First-principles data

At the r2SCAN+rVV10 level, a neutral As atom on N's site in adsorbate-free InN(10-10) (1.61 nm² cell) shows a Bader charge of As in the top atomic layer of -0.72 e, a second-layer As Bader charge of -0.87 e, a net Bader charge on the As atom in the third atomic layer of -1.02 e, a net Bader charge on the As atom, fourth atomic layer of -1.00 e and a q_Bader(As), sixth atomic layer of -1.01 e.